With r2SCAN+rVV10, we obtain for the (0001) facet of Hf1 O3 Pb1 in R-3, #148 a surface energy per unit area of 0.2 J m⁻². With r2SCAN meta-GGA, we obtain for the (01-18) facet of Nb1 W4 in R-3m, #166 a surface energy per unit area of 3.5 J m⁻². With r2SCAN+rVV10, we obtain for the (1 1 2) facet of Br5 In1 Sn2 in I4/mcm, #140 a surface energy per unit area of 0.2 J m⁻². With r2SCAN meta-GGA, we obtain for the (11-23) facet of Ga1 In1 O6 Zn3 in R3m, #160 a surface energy per unit area of 1.4 J m⁻². With r2SCAN+rVV10, we obtain for the (1 0 1) facet of Al1 As1 O3 in Pnma, #62 a surface energy per unit area of 0.6 J m⁻². Calculations on the (0 0 1) facet of Ge2 O7 Sr3 in I4/mmm, #139 with r2SCAN+rVV10 yield a surface energy per unit area of 0.8 J m⁻². With r2SCAN meta-GGA, we obtain for the (1 1 -2) facet of Ni7 Pt1 Si8 in P-1, #2 (no spin) a surface energy per unit area of 1.8 J m⁻². With r2SCAN+rVV10, we obtain for the (0 1 0) facet of As1 Ga3 Se2 Te1 in Cm, #8 a surface energy per unit area of 0.5 J m⁻². Calculations on the (1 0 0) facet of Ga1 Sc4 Te1 in Pnma, #62 with r2SCAN meta-GGA yield a surface energy per unit area of 1.1 J m⁻². With r2SCAN meta-GGA, we obtain for the (01-12) facet of Gd1 Ni9 Y2 in R-3m, #166 a surface energy per unit area of 1.8 J m⁻². With r2SCAN meta-GGA, we obtain for the (0 2 1) facet of O11 Sr4 V4 in Pm, #6 a surface energy per unit area of 1.0 J m⁻². With r2SCAN meta-GGA, we obtain for the (1 1 1) facet of Mg2 Na3 S6 Sb1 in C2/m, #12 a surface energy per unit area of 0.6 J m⁻². With r2SCAN meta-GGA, we obtain for the (0001) surface of Ag3Se4Cl in R3m (remark: may be polar) a surface energy per unit area of 0.2 J m⁻². With r2SCAN+rVV10, we obtain for the (1 1 -1) facet of Ge1 In2 Li2 S6 in Cc, #9 (remark: may be polar) a surface energy per unit area of 0.5 J m⁻². With r2SCAN meta-GGA, we obtain for the (010) surface of Sr2ZnSbP in Cmc21 a surface energy per unit area of 0.7 J m⁻². With r2SCAN+rVV10, we obtain for the (2 0 1) facet of Fe5 Ir3 in Cmmm, #65 a surface energy per unit area of 3.0 J m⁻². Calculations on the (0 0 1) facet of Hg8 In1 in I4/mmm, #139 with r2SCAN+rVV10 (remark: perhaps lowered by a distortion) yield a surface energy per unit area of 0.5 J m⁻². With r2SCAN meta-GGA, we obtain for the (0 1 3) facet of Mn3 Zn11 in Immm, #71 a surface energy per unit area of 1.1 J m⁻². With r2SCAN meta-GGA, we obtain for the (1 1 -1) facet of Li1 Mo1 O4 Rb1 in Cc, #9 a surface energy per unit area of 0.3 J m⁻². With r2SCAN meta-GGA, we obtain for the (3 2 1) facet of A15 Nb3Bi a surface energy per unit area of 1.9 J m⁻². With r2SCAN meta-GGA, we obtain for the (3 3 1) facet of Sn1 Y1 Zr2 in Fm-3m, #225 (remark: perhaps lowered by a distortion) a surface energy per unit area of 1.0 J m⁻². Calculations on the (02-21) facet of Ca1 In4 Y3 in R-3m, #166 with r2SCAN+rVV10 yield a surface energy per unit area of 1.1 J m⁻². Calculations on the (1 0 0) facet of Se3 Y4 Zn1 in I4/mmm, #139 with r2SCAN meta-GGA yield a surface energy per unit area of 0.7 J m⁻². With DFT (PBEsol), we obtain for the (211) surface of Zr4CN in Imma a surface energy per unit area of 2.1 J m⁻².